Calculated properties

When BaIrSn3 in I4mm is calculated with r²SCAN, the D(E_F) with spin-orbit interaction is 0.38 per eV per atom.
When monoclinic Ru3CoAs8 in P2/m is calculated with r²SCAN, the average volume per atom is 16 A^3/atom.
We ran r2SCAN+rVV10 on monoclinic Cs3SiTe3 in C2/m and found that its m*_DOS (electrons) is 0.97 m_e, its N_c at room temperature is 2.4e+19 per cm³, its spacing of the two lowest CBs is 0.45 eV, its m_h is 1.1 m_e, its valence-band density-of-states effective mass is 0.99 m_e and its effective density of states for holes at room temperature is 2.5e+19 per cm³.
We ran HSE06 on orthorhombic PdAgSbTe3 in Pnma and found that its theoretical band-gap energy is 0.0 eV.
We ran r²SCAN on orthorhombic Cu5PdY6 in Cmmm and found that its theoretical band-gap energy is 0.0 eV.
We ran r2SCAN+rVV10 on K2LiTlSb2 in Ibam and found that its Re(ε) at 633 nm is 6.2 and its imaginary part of the dielectric function at 633 nm is 10.
When tetragonal Bi2La2Ba2P in I4/mmm is calculated with r2SCAN+rVV10, the avg. Bader vol. (Ba) is 35.0 Å³, the avg. Bader vol. (La) is 25.2 Å³, the avg. Bader vol. (Bi) is 63.7 Å³ and the avg. Bader vol. (P) is 29.7 Å³.
When hexagonal PtCsO3 in P6_3/mmc is calculated with r²SCAN, the net magnetic moment μ is 0.0 μB/atom.
We ran r²SCAN on trisodium oxybromide antiperovskite and found that its shear elastic modulus is 25.5 GPa, its E is 61.9 GPa, its Poisson coefficient is 0.21, its crystallographic density D_x is 2.93 g/cc, its bulk modulus B is 36.1 GPa and its elastic anisotropy index Aᵁ is 0.06. In the lab, it shows a bulk modulus of 58.6 GPa (cubic).
We ran r²SCAN on orthorhombic AlRuTi in Cmcm and found that its C_abs/V of a small sphere in water (400–700 nm) is 9.8 μm²/μm³ and its C_abs/V of a small sphere in water (700–1350 nm) is 4.1 μm²/μm³.
When hexagonal Mn2MoWP4 in P-6m2 is calculated with r²SCAN (remark: metallic, and in good metals electrons carry most of the heat), the K/G is 1.28, the longitudinal elastic wave velocity (v_l) is 6.32 km/s, the v_t is 3.91 km/s, the average elastic wave velocity v_m is 4.31 km/s, the Debye temperature T_D is 533 K and the theoretical minimum κ_L is 1.4 W m⁻¹ K⁻¹.
When monoclinic Al2Au3Ag in C2/m is calculated with r²SCAN, the theoretical band gap in the presence of spin-orbit coupling is 0.00 eV.